Calculations on the gas-phase dissociation RuOI⁻ → RuI⁻ + O with ωB97M-V//ωB97X-D3(BJ) (remark: not checked against measurements) yield a dissociation energy D_0 of 5.59 eV.